In2AlAs2Sb [P-3m1] (under biaxial strain of -1.5% in the (0001) plane) was studied in r2SCAN meta-GGA, where its strain perpendicular to the (0001) plane equals 1.437 %. Within r2SCAN+D3(BJ), Hf3SSeTe4 [P3m1] (under biaxial strain of +0.8% in the (0001) plane) is found to have a strain perpendicular to the (0001) plane of -0.405 %. ordered In0.5Ga0.5Se0.25Te0.75 [R3m] (under biaxial strain of -2.4% in the (0001) plane) was studied in r2SCAN meta-GGA, where its strain perpendicular to the (0001) plane equals 1.972 %. Within r2SCAN meta-GGA, BaZn2As2 [P-3m1] (-1% biaxial strain in the (0001) plane) is found to have a strain perpendicular to the (0001) plane of 0.532 %. Within HSE06+D3, Sb4TeSe3Cl4 [P3m1] (under biaxial strain of -2.4% in the (0001) plane) is found to have a strain perpendicular to the (0001) plane of 2.029 %. Ti2ZrSe5Te [P3m1] (under biaxial strain of -3% in the (0001) plane) was studied in r2SCAN+rVV10, where its strain perpendicular to the (0001) plane equals 1.695 %. W2VSe4Te2 [P3m1] (under biaxial strain of -1% in the (0001) plane) was studied in rVV10, where its strain perpendicular to the (0001) plane equals 0.477 %. In2CO [R-3m] (under biaxial strain of -0.8% in the (0001) plane) was studied in r2SCAN meta-GGA, where its strain perpendicular to the (0001) plane equals 0.500 %. WMo2Se6 [P-6m2] (under biaxial strain of +3% in the (0001) plane) was studied in HSE06+D3, where its strain perpendicular to the (0001) plane equals -1.033 %. Mn2Pt5Co [P3m1] (under biaxial strain of +3% in the (0001) plane) was studied in GGA-PBEsol, where its strain perpendicular to the (0001) plane equals -3.033 %. InYAl2N4 [P3m1] (under biaxial strain of +3% in the (0001) plane) was studied in GGA-PBEsol, where its strain perpendicular to the (0001) plane equals -2.870 %. Within HSE06 hybrid DFT, Rb2KAs [P63/mmc] (under biaxial strain of +0.5% in the (0001) plane) is found to have a strain perpendicular to the (0001) plane of -0.223 %.